DFT results

When [Cu(C6H6NO6)(H2O)]2− in water (roughly tetrahedral, singlet, ligand bound by 1 amine N and 2 carboxyl O; ligand, in any protonation state: nitrilotriacetate) is calculated with ωB97M-V/SMD//B3LYP-D4 with no outer waters, the minimum WBI of the Cu–O bonds to the ligand's carboxyl donor atoms is 0.10, the highest Cu–O(carboxyl) Wiberg bond order is 0.16, the Wiberg bond index between Cu and the amine N of the ligand is 0.06 and the Cu–O(water) Wiberg bond order is 0.14.